Calculated properties

We ran r2SCAN+U on MnCr₂TaO₈ in Cmmm, #65 and found that its sizes of spin moments (with spin-orbit coupling, Mn) is 2.55 μB and its sizes of spin moments (with spin-orbit coupling, Cr) is 2.10 μB. We ran r2SCAN on Ni₃Pd₂Pt in P1̄, #2 and found that its sizes of spin moments (with spin-orbit coupling, Ni) is 0.97 μB, its sizes of spin moments (with spin-orbit coupling, Pd) is 0.28 μB, its sizes of spin moments (with spin-orbit coupling, Pt) is 0.36 μB and its net spin moment (with spin-orbit coupling) is 3.55 μB per formula unit. When Ni₄Pt₂Ga in P1, #1 is calculated with r2SCAN, the sizes of spin moments (with spin-orbit coupling, Pt) is 0.16 μB and the net spin moment (with spin-orbit coupling) is 2.61 μB per formula unit. We ran r2SCAN on YbBi₂O₄I in P4/mmm, #123 and found that its sizes of spin moments (with spin-orbit coupling, Yb) is 0.83 μB. We ran r2SCAN on Fe₄Pd₅Pt in P4/mmm, #123 and found that its sizes of spin moments (with spin-orbit coupling, Fe) is 3.29 μB, its sizes of spin moments (with spin-orbit coupling, Pd) is 0.36 μB and its net spin moment (with spin-orbit coupling) is 14.51 μB per formula unit. We ran r2SCAN+U+rVV10 on WBr₂Cl₂ in C2/m, #12 and found that its sizes of spin moments (with spin-orbit coupling, W) is 1.19 μB. When Rb4FeSbCl12 in P4/mmm is calculated with r2SCAN+U+rVV10, the sizes of spin moments (with spin-orbit coupling, Fe) is 4.07 μB. When Ac5Mo2O12 in C2/m is calculated with r2SCAN+U, the sizes of spin moments (with spin-orbit coupling, Mo) is 0.86 μB. We ran r2SCAN+rVV10 on ZrV₂Te₆ in C2/m, #12 and found that its sizes of spin moments (with spin-orbit coupling, V) is 1.76 μB and its net spin moment (with spin-orbit coupling) is 3.22 μB per formula unit. We ran r2SCAN on Ca₃La₂PuN₆ in C2/m, #12 and found that its sizes of spin moments (with spin-orbit coupling, Pu) is 2.05 μB and its sizes of spin moments (with spin-orbit coupling, N) is 0.08 μB. We ran r2SCAN on AgBiPdF₆ in P4₂nm, #102 and found that its sizes of spin moments (with spin-orbit coupling, Pd) is 1.40 μB. When Cs₃InU₃S₈ in R3̄m, #166 is calculated with r2SCAN+rVV10, the sizes of spin moments (with spin-orbit coupling, U) is 2.12 μB and the net spin moment (with spin-orbit coupling) is 7.18 μB per formula unit.